DFT results

Task: estimate the DD-r2SCAN result for Al on Hf's site in monoclinic HfO2 (P21/c) (net spin 2 μB at charge +1 and 1 μB at charge 0) (remark: the same atoms are lower as another defect; from an extrapolated curve; such values missed their lab check).
Answer: relaxation energy in charge state +1, from the equilibrium geometry of charge state 0 1.16 eV and S<sub>HR</sub> in charge state +1, from the geometry of charge state 0 34